When the (010) TaWMo₂ surface (No. 44) (d_slab = 9.0 Å) is calculated with r2SCAN, the mean NN distance is 2.687 Å, the z_max − z_min of the slab's atomic positions is 6.729 Å and the minimum nearest-neighbour distance is 2.646 Å.
When the (100) Cd₂Zn₃SSe₄ surface (No. 5) (d_slab = 4.6 Å) is calculated with HSE06, the mean NN distance is 2.405 Å, the z_max − z_min of the slab's atomic positions is 3.623 Å and the minimum nearest-neighbour distance is 2.310 Å.
We ran r2SCAN on the (100) La₂AgGa₂ surface (No. 127) (d_slab = 7.1 Å) and found that its mean NN distance is 2.877 Å, its z_max − z_min of the slab's atomic positions is 5.856 Å and its minimum nearest-neighbour distance is 2.725 Å.
When the (11-20) surface of Pt3Ni (R-3m) (6.8 Å film) is calculated with r2SCAN, the mean NN distance is 2.560 Å, the z_max − z_min of the slab's atomic positions is 5.254 Å and the minimum nearest-neighbour distance is 2.490 Å.
When the (100) SrPtGa₃ surface (No. 63) (d_slab = 6.3 Å) is calculated with r2SCAN, the mean NN distance is 2.632 Å, the z_max − z_min of the slab's atomic positions is 6.420 Å and the minimum nearest-neighbour distance is 2.457 Å.
When the (100) Ga₅N₂P₂As surface (No. 44) (d_slab = 7.3 Å) is calculated with HSE06, the mean NN distance is 2.126 Å, the z_max − z_min of the slab's atomic positions is 6.955 Å and the minimum nearest-neighbour distance is 1.907 Å.
When the (100) surface of Ir2Co4Pt (Imm2) (5.2 Å film) is calculated with PBEsol, the mean NN distance is 2.442 Å, the z_max − z_min of the slab's atomic positions is 3.837 Å and the minimum nearest-neighbour distance is 2.374 Å.
We ran r2SCAN on the (001) La₅SiTe₄ surface (No. 87) (d_slab = 12.7 Å) and found that its mean NN distance is 3.083 Å, its z_max − z_min of the slab's atomic positions is 10.03 Å and its minimum nearest-neighbour distance is 2.917 Å.
We ran HSE06 on the (100) In₂PSb surface (No. 5) (d_slab = 10.9 Å) and found that its mean NN distance is 2.613 Å, its z_max − z_min of the slab's atomic positions is 9.671 Å and its minimum nearest-neighbour distance is 2.512 Å.
We ran r2SCAN on the (100) Rh₃Cu surface (No. 139) (d_slab = 5.6 Å) and found that its mean NN distance is 2.604 Å, its z_max − z_min of the slab's atomic positions is 3.700 Å and its minimum nearest-neighbour distance is 2.588 Å.
We ran r2SCAN on the (110) surface of Y4AgIn (P4/mmm) (7.5 Å film) and found that its mean NN distance is 3.120 Å, its z_max − z_min of the slab's atomic positions is 5.157 Å and its minimum nearest-neighbour distance is 3.009 Å.
When the (10-10) Nb₂PdAl₃ surface (No. 194) (d_slab = 9.0 Å) is calculated with r2SCAN, the mean NN distance is 2.601 Å, the z_max − z_min of the slab's atomic positions is 7.766 Å and the minimum nearest-neighbour distance is 2.429 Å.
We ran r2SCAN on the (001) CoNi₂ surface (No. 15) (d_slab = 12.0 Å) and found that its mean NN distance is 2.418 Å, its z_max − z_min of the slab's atomic positions is 9.980 Å and its minimum nearest-neighbour distance is 2.385 Å.
We ran HSE06 on the (010) Cu₂CdGeSSe₃ surface (No. 8) (d_slab = 16.0 Å) and found that its mean NN distance is 2.337 Å, its z_max − z_min of the slab's atomic positions is 16.41 Å and its minimum nearest-neighbour distance is 2.155 Å.
We ran r2SCAN on the (110) CaPb surface (No. 123) (d_slab = 20.1 Å) and found that its mean NN distance is 3.380 Å, its z_max − z_min of the slab's atomic positions is 17.91 Å and its minimum nearest-neighbour distance is 3.354 Å.
When the (110) Ir₅Pt surface (No. 123) (d_slab = 5.8 Å) is calculated with r2SCAN, the mean NN distance is 2.651 Å, the z_max − z_min of the slab's atomic positions is 3.818 Å and the minimum nearest-neighbour distance is 2.628 Å.
When the (10-10) GaAl₂C surface (No. 194) (d_slab = 5.3 Å) is calculated with r2SCAN, the mean NN distance is 2.172 Å, the z_max − z_min of the slab's atomic positions is 6.463 Å and the minimum nearest-neighbour distance is 1.992 Å.
We ran r2SCAN on the (100) CeRuSi₃ surface (No. 107) (d_slab = 6.2 Å) and found that its mean NN distance is 2.490 Å, its z_max − z_min of the slab's atomic positions is 4.265 Å and its minimum nearest-neighbour distance is 2.284 Å.
We ran r2SCAN on the (10-10) Cu₃Sn surface (No. 194) (d_slab = 14.3 Å) and found that its mean NN distance is 2.567 Å, its z_max − z_min of the slab's atomic positions is 12.90 Å and its minimum nearest-neighbour distance is 2.458 Å.
We ran HSE06 on the (110) Sb₆S₂Te₇ surface (No. 12) (d_slab = 8.2 Å) and found that its mean NN distance is 2.689 Å, its z_max − z_min of the slab's atomic positions is 7.209 Å and its minimum nearest-neighbour distance is 2.440 Å.
We ran HSE06 on the (100) surface of Fr5AuBr4 (I4/mmm) (5.2 Å film) and found that its mean NN distance is 3.526 Å, its z_max − z_min of the slab's atomic positions is 2.473 Å and its minimum nearest-neighbour distance is 3.517 Å.
We ran r2SCAN on the (001) surface of Ta5NbW6 (Immm) (13.6 Å film) and found that its mean NN distance is 2.758 Å, its z_max − z_min of the slab's atomic positions is 11.33 Å and its minimum nearest-neighbour distance is 2.739 Å.
When the (100) KLiZnTe₂ surface (No. 12) (d_slab = 18.0 Å) is calculated with PBEsol, the mean NN distance is 2.808 Å, the z_max − z_min of the slab's atomic positions is 16.39 Å and the minimum nearest-neighbour distance is 2.565 Å.
We ran HSE06 on the (010) TlGeI₃ surface (No. 62) (d_slab = 6.5 Å) and found that its mean NN distance is 2.905 Å, its z_max − z_min of the slab's atomic positions is 7.495 Å and its minimum nearest-neighbour distance is 2.641 Å.
When the (001) ZrNiSi₂ surface (No. 63) (d_slab = 5.7 Å) is calculated with r2SCAN, the mean NN distance is 2.395 Å, the z_max − z_min of the slab's atomic positions is 4.101 Å and the minimum nearest-neighbour distance is 2.214 Å.
We ran r2SCAN on the (110) SrCu₃Ge₂ surface (No. 12) (d_slab = 3.9 Å) and found that its mean NN distance is 2.492 Å, its z_max − z_min of the slab's atomic positions is 2.674 Å and its minimum nearest-neighbour distance is 2.339 Å.
We ran r2SCAN on the (101) surface of Y3Ge2 (P4/mbm) (3.7 Å film) and found that its mean NN distance is 2.788 Å, its z_max − z_min of the slab's atomic positions is 2.714 Å and its minimum nearest-neighbour distance is 2.648 Å.
When a slab cut parallel to the (010) plane of Co₂Pt₂NiAl (roughly 7 angstroms thick, using the ordered phase's crystallographic axes, outermost aluminum atoms replaced by copper) is calculated with PBEsol, the mean NN distance is 2.473 Å, the vertical distance between the top and bottom atoms is 5.467 Å and the nearest-neighbour distance from a substitution site to the rest of the slab is 2.539 Å.
When the (11-20) surface of Au2CuSn3 (P6322) (3.7 Å film) is calculated with r2SCAN, the mean NN distance is 2.678 Å, the z_max − z_min of the slab's atomic positions is 2.633 Å and the minimum nearest-neighbour distance is 2.635 Å.
We ran PBEsol on the (100) SrMnGe surface (No. 129) (d_slab = 9.9 Å) and found that its mean NN distance is 2.598 Å, its z_max − z_min of the slab's atomic positions is 8.211 Å and its minimum nearest-neighbour distance is 2.301 Å.
When a slab cut parallel to the (110) plane of ZrTiCoPd (roughly 8 angstroms thick, using the ordered phase's crystallographic axes, outermost cobalt atoms replaced by iridium) is calculated with PBEsol, the mean NN distance is 2.576 Å, the vertical distance between the top and bottom atoms is 6.557 Å and the nearest-neighbour distance from a substitution site to the rest of the slab is 2.486 Å.
We ran PBEsol on the (10-11) V₅Co₈ surface (No. 166) (d_slab = 7.8 Å) (remark: doubtful) and found that its mean NN distance is 2.326 Å, its z_max − z_min of the slab's atomic positions is 7.196 Å and its minimum nearest-neighbour distance is 2.239 Å.